Calculated properties

ScNi4Cu (F-43m), neutral Sc-on-Cu antisite, 24-atom cell, from the pure elements | MACE-MPA-0 (machine-learned potential) | defect formation energy -1.33 eV
Ta4SiSe8 (F-43m) | LDA | N(E) within ~0.4 eV of E_F 0.562 states/eV per atom
Ag2RhCl6 (R-3), 2D form, layer number N = 1 | BEEF-vdW (remark: doubtful: it includes the strain energy of another functional's geometry) | formation energy from the elements -0.55 eV per atom
Hf2PtSe3Te3 (Cm), 2D form, layer number N = 1 | vdW-DF2 (remark: doubtful: the cells may differ in a second way, such as a distortion that only some of them made, so their differences needn't come from the stated change) | E_vac − E_CBM 4.65 eV
Ca6O5F (C2/m), (010) surface, 15.2 Å film | AM05 | theoretical E_gap 0.00 eV
Cu6SnO8 (Fm-3m), neutral O interstitial, 30-atom cell, from the pure elements | r²SCAN | defect formation energy 0.68 eV
AuAsTe(100) slab (C2/m), 17.2 Å thick film | HSE (remark: doubtful: this k-mesh is coarse for a metal) | work function 4.62 eV
Zr3TaSe8 (C2/m) | r2SCAN+D3(BJ)-ATM | theoretical E_gap 0.00 eV
cubic titanium(IV) carbide, Cr dopant on a Ti site, 12.5% Cr doping | GGA-PBEsol | cell length a 4.258 angstrom | mean dopant-site bond length (CN = 6) 2.091 angstrom | volumetric strain based on volume per atom -2.452 %
Lu5Ge3C (P63/mcm), neutral Ge antisite on the C site, vs. pure elements, 36 atoms/cell | r²SCAN | defect formation energy 0.35 eV
Sr3Fe2PbO9 (P-3m1) | HSE | net magnetization 0.53 μ_B/atom
HfVS2Se2 (C2/m) | HSE06+D3(BJ) (remark: doubtful: the cells may be in different spin or electronic states, so their differences needn't come from the stated change) | N(E) within ~0.2 eV of E_F 0.220 states/eV per atom | near-E_F spin polarization 57.59 % | maximum site-projected spin moment 1.620 μB